First-principles data

Q: What does vdW-DF give for the (11-20) surface of ScInO3 [R3c] (8.1 Å film)?
A: The EA is 4.47 eV.

Q: What does DFT (PBEsol) give for YSc₃AlN₅ [Cm, monoclinic]?
A: The volume is 11.3 Å³/atom.

Q: What does DFT (PBE) give for V_N× in Cu₂NF [P4̄m2, tetragonal] (cell size N_atoms = 32)?
A: The mean outward relaxation of the nearest neighbours around the defect is -0.208 Å and the largest displacement of a host atom is 0.555 Å.

Task: estimate the DFT (PBE) result for Hg_Au in auricupride (AuCu₃) (1-in-8 replacement) (remark: doubtful).
Answer: substitution energy 0.78 eV

Q: What does DFT (PBE) give for Niᵢ× in PdNiSi₂ [P2₁/m, monoclinic] (cell size N_atoms = 32)?
A: The mean density of states in a window of roughly ±0.4 eV centred on EF is 0.321 states/eV per atom.

Experiment gives Cu2CdSnS4 (I-42m) a band gap of 1.37 eV.
Task: estimate the r²SCAN+rVV10 result for stannite Cu2CdSnS4 [I-42m].
Answer: calculated Eg 0.28 eV

Task: estimate the DFT (r2SCAN) result for a sheet of MgBr₂.
Answer: average in-plane Young's modulus of the sheet 30.20 N/m

Q: What does DFT (PBE) give for V_Ge× in ordered Ge₁.₅Si₁.₅N₄ [R3, rhombohedral] (vs. pure elements, 28 atoms/cell) (remark: doubtful: it includes the strain energy of another functional's geometry)?
A: The energy of formation is 7.76 eV.

Q: What does DFT (PBE) give for a neutral Pb vacancy in SrCa3Pb12 [Im-3m] (32-atom cell)?
A: The mean outward relaxation of the nearest neighbours around the defect is -0.038 Å and the largest displacement of a host atom is 0.083 Å.

Task: estimate the PBE0@PBE result for AgPS₃ [C2/m, monoclinic].
Answer: calculated lowest direct bandgap 3.644 eV

Q: What does DFT (PBEsol) give for PdS [P42/mmc]?
A: The elastic stiffness constant C44 is 12.69 GPa, the Voigt-Reuss-Hill Poisson ratio ν_VRH is 0.418, the polycrystalline P-wave velocity is 4.776 km s⁻¹, the aggregate shear-wave velocity VS is 1.794 km s⁻¹ and the Debye temperature ΘD from the average sound velocity is 229.7 K.

When Al2O3 (phase not stated) is measured, the electron affinity is 1 eV.
Q: What does DFT (r2SCAN) give for the Al₂O₃(0001) surface [P3₁21, trigonal] (11.0 Å slab)?
A: The EA is 3.13 eV.